DFT results

When Cr3 Mg2 Te8 V1 (R3̄m) is calculated with r²SCAN+rVV10, the volume is 27.8 Å³ per atom.

We ran r²SCAN+D4 on Cs1 S1 Se2 V3 (P2₁/m) and found that its volume is 24.2 Å³ per atom.